Simulation summary

When chalcopyrite copper indium sulfide is calculated with r2SCAN+rVV10, the surface energy of the most stable (001) termination is 0.871 J/m².

We ran r2SCAN+rVV10 on intermetallic ZrTi6Sn4 (R-3m) and found that its mass density is 6.67 g/cm^3, its ΔE vs. competing phases is -8 meV/atom, its cohesive energy per atom is 4.96 eV/atom and its D(EF) is 0.58 per eV per atom.

We ran DFT-r2SCAN on Ca3Ga2N4 (C2/c) and found that its ε∞ (r2SCAN) is 5.68.

We ran DFT-r2SCAN on SnCu2SeS2 (Cmc21) and found that its ΔHf is -0.39 eV/atom.

We ran DFT-r2SCAN on In2CdSe2S2 (F-43m) and found that its ΔHf is -0.76 eV/atom.

We ran DFT-r2SCAN on the (110) surface of BaRh2Si2 (P21/c) and found that its non-dissociative N2 adsorption energy with the r2SCAN functional is -0.66 eV.

When Mn7Si3O14 (P21) is calculated with r2SCAN+U, the magnetic moment per atom is 0.00 μB/atom.

We ran r2SCAN+rVV10 on Mg6TiO8 (magnesium titanium oxide) (Fm-3m) and found that its B0 is 151 GPa.